First-principles data

C10H15N5O6PbS2 [P-1] by r²SCAN+rVV10 => electric field gradient V_zz at Pb -31.0 ×10²¹ V/m², (V_xx − V_yy)/V_zz at the Pb site 0.19
LaTiNbO₆ [No. 33] by r²SCAN shifted to the HSE06 gap => refractive index n along [100] at λ = 589 nm 2.27, real part of the refractive index for E ∥ b at 589 nm 2.26, n (E ∥ c, λ = 589 nm) 2.37
Y₃MgAl₈ [No. 160] by r2SCAN meta-GGA (remark: metallic, and in good metals electrons carry most of the heat) => Pugh's ratio B/G 1.88, speed of sound (longitudinal) 6.24 km/s, transverse wave speed c_T 3.48 km/s, average elastic wave velocity v_m 3.88 km/s, Debye temp. 427 K, κ_ph,min 1.0 W/(m K)
Na3AuIn2 [Fd-3m] by r2SCAN meta-GGA => In quadrupolar coupling constant C_Q (absolute value) 12.1 MHz, highest zero-field quadrupole resonance frequency of the In nuclei 2.01 MHz
C10H20N2O2 [P-1] by HSE06 hybrid DFT => calculated band gap 5.93 eV
GeSe₂ [No. 43] by HSE06 hybrid DFT => calculated lowest direct bandgap 2.53 eV, calculated band gap including spin-orbit coupling 2.47 eV; vs experiment: GeSe2 (P21/c): band gap 2.5 eV (crystalline); GeSe2 (amorphous): optical gap 2.1 eV (298 K)
FeVSe₂ [No. 115] by HSE06 hybrid DFT => calculated energy gap for one spin direction 2.26 eV
RbKTe [F-43m] by HSE06 hybrid DFT => calculated band gap 2.84 eV